Simulation summary

Compound, Space group, System, Method, Remark, Result
transition structure for formation of Mo(C2H5)2Cl2 and Zn(C2H5)Cl via gas-phase ligand exchange of Mo(C2H5)Cl3 with Zn(C2H5)2, -, on the S = 1 surface, ωB97X-D3(BJ), -, Mo-Cl distance (breaking bond) 2.37 Å; Mo-Cl Mayer bond order (breaking bond) 0.89; Zn-C distance (breaking bond) 2.05 Å; Zn-C Mayer bond order (breaking bond) 0.68; Mo-C distance (forming bond) 2.55 Å; Mo-C Mayer bond order (forming bond) 0.34
extra Ir atom in porous organosilicate glass (SiCOH) with two methyl groups to three Si, -, "charge state q = 0, lowest-energy site per supercell, averaged over supercells", DFT (r2SCAN), not checked against measurements; the glass is a bond-switching model, solution energy (against bulk Ir) 4.05 eV; solution energy (against a free Ir atom) -3.06 eV
OH-terminated α-cristobalite SiO2(101) with 4.9 single Si-OH groups per nm², -, "band of the Si-O stretch of OH bonded to Si (mixed with the motion of the slab's own bonds; 2 modes per cell) at the reacting site after the step O-MoCl4* + SiH4 → O-MoHCl3* + SiH3Cl (earlier: MoCl5 binds at O-H and loses Cl as HCl), A_cell = 1.6 nm²", rev-vdW-DF2, not checked against measurements; the product may have lower forms, "infrared intensity (per cell, field normal to the surface) 19 km/mol"
AlI* dissociation to Al* + I* on O-precovered (6.6 nm⁻²) Al/Co-terminated CoAl(110), -, lateral cell area: 0.91 nm², optB88-vdW//rev-vdW-DF2, the same calculation in rev-vdW-DF2 missed its lab check on clean surfaces' barriers; any barrier to entering the layer is left out, energy of the transition state relative to the gas-phase reactant -2.86 eV
amorphous indium-zinc oxide (5:1 In:Zn), -, "O atom (bonded to 3 In and 1 Zn; 3.32 Å from the defect) at interstitial H (charge +1; as a hydroxyl; nearest metals In at 2.7 Å, Zn at 2.7 Å, In at 2.8 Å, In at 2.9 Å and In at 3.2 Å)", LAK on r²SCAN geometries, such values missed their lab check; a learned potential made the glass; includes a lasting rearrangement of the glass, quadrupole coupling C_Q of ¹⁷O 2.14 MHz
interstitial Ti inside the layer in free-standing monolayer TiS3, -, -, r²SCAN+rVV10, a carrier spreads over the cell; the same atoms are lower as another defect; such values missed their lab check, transition level above valence band (+1/0) 0.34 eV; transition level below conduction band (+1/0) 0.18 eV; transition level relative to the vacuum level (+1/0) -5.25 eV
amorphous indium-gallium oxide (1:5 In:Ga), -, "Ga atom (bonded to 4 O; 2.84 Å from the defect) at an O vacancy (charge +2; the missing O was bonded to 3 Ga; nearest metals Ga at 2.1 Å, Ga at 2.5 Å, Ga at 2.8 Å, Ga at 3.1 Å and Ga at 3.2 Å)", DFT (r2SCAN), "such values missed their lab check; a learned potential made the glass; the sign means little, as η is near 1", quadrupole coupling C_Q of ⁷¹Ga 13.8 MHz; field-gradient asymmetry η 0.99
titanium interstitial in amorphous Si3N4, -, EF = Eg/2 above the VBM, r²SCAN+rVV10 on r²SCAN geometries, not checked against measurements; a learned potential made the glass; no lower charge was tried; the guest binds to a flaw of the glass in some cells, most stable charge state 1 e
"amorphous mixed oxide of indium, gallium and zinc in the atomic proportions 1:1:2", -, "Ga atom (bonded to 4 O; 3.43 Å from the defect) at an O vacancy holding two H (charge 0; as two H on metals; the missing O was bonded to 1 Ga and 2 Zn; nearest metals Ga at 1.9 Å, Zn at 1.9 Å, Zn at 2.1 Å, Zn at 3.1 Å and Ga at 3.3 Å)", HSE06 on r²SCAN geometries, "such values missed their lab check; a learned potential made the glass; the sign means little, as η is near 1", quadrupole coupling C_Q of ⁷¹Ga -18.5 MHz
unpassivated (0001) face of hexagonal La2O3, -, "ordered monolayer of the phosphonic acid C10H6F17O3P (R-PO(OH)2 → RPO3H* + H*, R = 1H,1H,2H,2H-perfluorodecyl, H* on a surface anion), coverage 2.49 molecules nm⁻², 1 per surface cell", optB88-vdW on rev-vdW-DF2 geometries, "not checked against measurements; protons moved, so the layer isn't quite the equation's product; includes a rearrangement of the surface", "reaction energy per molecule (from the uncoated surface and the gas, negative if favourable) -4.79 eV"
a shorted capacitor of polar (Pca21) Hf0.5Zr0.5O2 (001) between W(110) electrodes, -, "8 cation planes thick, ordered alloy, bcc W strained to fit the film, abrupt single-domain model, polarization counted from cubic fluorite, with Ti in place of all the outermost cations at its top interface, at the bottom electrode", TASK on r²SCAN+rVV10 geometries, the same calculation in r2SCAN+rVV10 missed its lab check; includes any change in the interface's bonding, change in the electron barrier on polarization switching (pointing away from the electrode minus toward it) -0.50 eV
freestanding (111)-oriented monoclinic Hf0.5Zr0.5O2 (P21/c) thin film with a thickness of 6 cation layers, -, "Hf and Zr in alternate planes, bare, doped with 1 La for Hf and 1 interstitial H per 49 Å² cell, dopants in the second cation layer", r²SCAN+rVV10, not checked against measurements, solution energy (taking up hexagonal La2O3 and H2O and giving off monoclinic HfO2) -0.177 eV per La; change on doping in the vacuum-level step (face near the dopants minus far face) -0.01 eV
gaseous Mn(EtCp)(OH)⁻, -, "quintet, anion of: (ethylcyclopentadienyl)(hydroxo)manganese", ωB97X-D3(BJ), -, shortest Mn-C distance (center to ligand) 2.408 Å; longest Mn-C distance (center to ligand) 2.678 Å; Mn-O distance 1.889 Å; EtCp-Mn-O angle 139 degrees
amorphous Ga-Zn oxide (Ga:Zn = 5:1), -, "Ga atom (with a share of the trapped electrons; neighbours O at 1.85, 1.90, 1.98 and 2.34 Å; nearest metal Ga at 2.39 Å; 4.15 Å from the defect) at interstitial H (charge -1; as a hydroxyl; nearest metals Ga at 2.4 Å, Zn at 2.5 Å, Zn at 2.5 Å, Ga at 2.6 Å and Ga at 2.7 Å)", DFT (r2SCAN), "not checked against measurements; a learned potential made the glass; metals trap two of the electrons; includes a lasting rearrangement of the glass; without the cell's charged background, about 0.2 eV higher per unit of positive charge; with the core hole its sign may differ", initial-state Ga 1s binding-energy shift (relative to its element's mean in the defect-free film) -0.06 eV; initial-state Ga 1s binding-energy shift (relative to the same atom without the defect) -0.19 eV
Al2SbAs, "P-4m2, tetragonal", "W replacing Al, ordered phase of the alloy", hybrid DFT (HSE06), -, zero phonon line (hole capture at charge 0) 0.76 eV; relaxation energy (hole capture at charge 0) 0.22 eV; mean phonon energy (hole capture at charge 0) 26 meV; lower bound on the Huang Rhys factor (hole capture at charge 0) 8.2; classical barrier to nonradiative capture (hole capture at charge 0) 0.34 eV; emission peak if radiative (hole capture at charge 0) 0.54 eV
reaction of MoF5 with SiH2Cl2 to form Mo(SiHCl2)F4 and HF in the gas phase, -, -, r²SCAN-D4//ωB97X-D3(BJ), not checked against measurements, reaction enthalpy at 298 K 84.4 kJ/mol
GaF3(01-12) at its sixfold site, -, "reaction Ga* + TMEDA(g) → Ga(TMEDA)* (TMEDA = tetramethylethylenediamine) at a top Ga atom (originally bonded to 6 F), 2.01 nm² cell", ωB97M-V//r²SCAN+rVV10, not checked against measurements, reaction energy of the ligand's uptake -3.32 eV
"SiH2Cl2* → SiHCl2* + H* on Cl-precovered, Si-terminated CoSi2(111) (9.0 Cl/nm²)", -, lateral cell area: 1.12 nm², optB88-vdW//rev-vdW-DF2, not checked against measurements; the surface itself rearranges; may include a further rebuilding of the surface, reaction energy (each species adsorbed separately) 1.11 eV
amorphous indium-zinc oxide (2:1 In:Zn), -, "O atom (bonded to 3 In and 1 Zn; 3.24 Å from the defect) at an O vacancy holding two H (charge +2; as one H on metal and a hydroxyl; the missing O was bonded to 4 In; nearest metals In at 2.1 Å, In at 2.3 Å, In at 2.3 Å, In at 2.7 Å and Zn at 3.7 Å)", DFT (r2SCAN), such values missed their lab check; a learned potential made the glass, quadrupole coupling C_Q of ¹⁷O -1.97 MHz; field-gradient asymmetry η 0.89
rhodium monosilicide, "Pnma, orthorhombic", "Mg replacing Rh, rich limits from the elemental reference phases or the onset of spontaneous vacancy formation, neglecting secondary compound phases", optB86b-vdW on r²SCAN geometries, not checked against measurements, "solution energy (Rh-rich, Mg from bulk Mg) 1.87 eV; solution energy (Si-rich, Mg from bulk Mg) 0.30 eV"
the gas-phase protolysis Nb(N(CH3)2)5 + CH3CH(CH3)OH → Nb(CH3CH(CH3)O)(N(CH3)2)4 + HN(CH3)2, -, -, PW6B95-D3(BJ)//ωB97X-D3(BJ), the same calculation in ωB97M-V missed its lab check on activation energies, "activation enthalpy at 298 K (from separated reactants, singlet path) -16.8 kJ/mol"
"amorphous mixed oxide of indium, gallium and zinc in the atomic proportions 1:4:1", -, "Zn atom (bonded to 5 O at 1.96 to 2.49 Å), pristine structure from quench run 3", DFT (r2SCAN), such values missed their lab check; a learned potential made the glass, quadrupole coupling C_Q of ⁶⁷Zn 17.9 MHz; field-gradient asymmetry η 0.56
conversion of cyclo[CH(SiI3)CHCHCHCH](ads) to Cp(ads) and SiI3(ads) on HfSi(210) terminated by silicon (cell setting b < c < a), -, -, harmonic transition-state theory on r²SCAN+rVV10//rev-vdW-DF2, the same calculation in rev-vdW-DF2 missed its lab check on barriers; it probably has a faster way to split; further bonds break past the saddle, log10 of the forward rate constant in s⁻¹ (200 °C) 7.4; log10 of the forward rate constant in s⁻¹ (300 °C) 8.5; log10 of the forward rate constant in s⁻¹ (400 °C) 9.3; log10 of the reaction probability per collision from the gas (300 °C) 0.0
bare Ir(111), -, "reaction CCTBA → CO* + C11H10Co2O5* (dissociative adsorption), 1.02 nm² cell", RPBE//r²SCAN+rVV10, r2SCAN+rVV10 missed its lab check on barriers; the saddle may be that of another motion, activation barrier (from the adsorbed state) 0.83 eV; transition-state energy (relative to the separated reactants) 1.49 eV; reverse barrier 1.70 eV; overall barrier (largest rise from any state to a later one) 1.49 eV